First-principles data

crystal; space group; system; method; result
Hf6VSb2; P-62m, No. 189; -; r2SCAN meta-GGA; "cell length a 7.670 Å; cell parameter along the c axis 3.713 Å; D_calc 11.99 g/cc; mean nearest-neighbor separation 2.828 Å; smallest first-neighbour distance of vanadium 2.626 Å; distance from vanadium to the furthest atom in its first coordination sphere 2.626 Å"
Ba2V2O5; P4/mmm; -; r2SCAN meta-GGA; "cell length a 3.887 Å; cell parameter along the c axis 8.124 Å; D_calc 6.177 g/cc; mean nearest-neighbor separation 2.121 Å"
PdPt5; C2/m; -2.25% uniaxial strain along [010]; r2SCAN meta-GGA; "cell length a 12.26 Å; lattice parameter b 2.717 Å; cell parameter along the c axis 5.605 Å; D_calc 19.76 g/cc; mean nearest-neighbor separation 2.717 Å; smallest first-neighbour distance of platinum 2.717 Å"
VMoSiGe3; Cm, No. 8; -; r2SCAN meta-GGA; "cell length a 8.089 Å; lattice parameter b 4.613 Å; cell parameter along the c axis 9.212 Å; D_calc 7.593 g/cc; mean nearest-neighbor separation 2.618 Å; conventional-cell β 90.09 degrees"
SrFeCr2O8; P-3m1, No. 164; +1% uniaxial deformation along [11-20]; r2SCAN meta-GGA; "cell length a 5.396 Å; cell parameter along the c axis 6.740 Å; D_calc 3.640 g/cc; mean nearest-neighbor separation 1.756 Å; smallest first-neighbour distance of oxygen 1.621 Å; distance from oxygen to the furthest atom in its first coordination sphere 1.666 Å"
NiPdSi2; P4mm; -; r2SCAN meta-GGA; "cell length a 3.237 Å; cell parameter along the c axis 4.896 Å; D_calc 7.163 g/cc; mean nearest-neighbor separation 2.356 Å"
K3Ag3SbAs; R3m, No. 160; under 3 GPa pressure; HSE06 hybrid DFT; "cell length a 5.931 Å; cell parameter along the c axis 21.49 Å; D_calc 4.851 g/cc; mean nearest-neighbor separation 2.893 Å; smallest first-neighbour distance of potassium 3.211 Å; distance from potassium to the furthest atom in its first coordination sphere 4.088 Å"
CH3F; P21/c; -; rVV10; "cell length a 3.858 Å; lattice parameter b 7.443 Å; cell parameter along the c axis 6.656 Å; D_calc 1.287 g/cc; mean nearest-neighbor separation 1.162 Å; conventional-cell β 113.2 degrees"